First-principles data

r2SCAN+rVV10 predicts that the reaction Mg-O-H* + Ti(OMe)4 → Mg-O-Ti(OMe)3* + MeOH (next cycle's ligand exchange; following O-H* + MgCp2 → O-Mg(C5H5)* + CpH and then O-Mg(C5H5)* + H2O → O-Mg(OH)* + CpH; the grafted Mg is bonded to two O and one OH of the surface) on α-cristobalite SiO2(101) with a single-silanol surface concentration of 4.9 × 10¹⁴ cm⁻² (cell area 1.63 nm²) (remark: the starting surface has a lower form; charges from the smooth valence density) has a QTAIM charge on the reacting H atom at the transition state of 0.64 e and a QTAIM charge on the reacting Ti atom at the transition state of 2.25 e.
r2SCAN+rVV10 predicts that the reaction O-H* + ZnEt2 → O-ZnEt* + C2H6 (first ligand exchange) on TiN(111) surface with every next-layer N site taken by O and H bound to one O in three (0.93 nm² supercell) has a q_Bader of the reacting H atom at the TS of 0.50 e, a q_Bader of the reacting Zn atom at the TS of 0.99 e and a q_Bader of the reacting C atom at the TS of -0.40 e.
r2SCAN+rVV10 predicts that the reaction O-H* + WF6 → O-WF5* + HF (first ligand exchange) on hydroxylated bixbyite In2O3(111) (3.4 bridging OH nm⁻²) (1.78 nm² supercell) (remark: other bonds change too) has a q_Bader of the reacting H atom at the TS of 0.69 e, a q_Bader of the reacting W atom at the TS of 3.38 e and a q_Bader of the reacting F atom at the TS of -0.76 e.
r2SCAN+rVV10 gives the reaction N-H* + Ti(NMe2)4 → N-Ti(NMe2)3* + HNMe2 (first ligand exchange) on GaN(10-10), with one NH2 on each top Ga and one H on each top N (0.99 nm² cell) (remark: charges from the smooth valence density) a QTAIM charge on the reacting H atom at the transition state of 0.46 e and a QTAIM charge on the reacting Ti atom at the transition state of 2.09 e.
r2SCAN+rVV10 gives the reaction O-H* + TiCp(OMe)3 → O-Ti(C5H5)(OMe)2* + MeOH (first ligand exchange) on hydroxylated anatase TiO2(001) surface with a terminal OH density of 4.7 nm⁻² (1.28 nm² supercell) a q_Bader of the reacting H atom at the TS of 0.65 e and a q_Bader of the reacting Ti atom at the TS of 2.15 e.
r2SCAN+rVV10 predicts that the reaction O-H* + Ta(NMe2)5 → O-Ta(NMe2)4* + HNMe2 (first ligand exchange) on hydroxylated monoclinic ZrO2(-111), with 2.3 terminal OH, 2.3 bridging OH and 2.3 H2O per nm² (1.33 nm² cell) has a q_Bader of the reacting H atom at the TS of 0.60 e, a q_Bader of the reacting Ta atom at the TS of 2.74 e and a q_Bader of the reacting N atom at the TS of -1.22 e.